Calculated properties

At the r²SCAN+rVV10 level, rhombohedral Ti2PTe2 (space group R-3m, rhombohedral) shows a reflectivity at 450 nm of 50 %, a reflectivity at 550 nm of 46 %, a reflectivity at 633 nm of 47 % and a reflectivity at 650 nm of 48 %.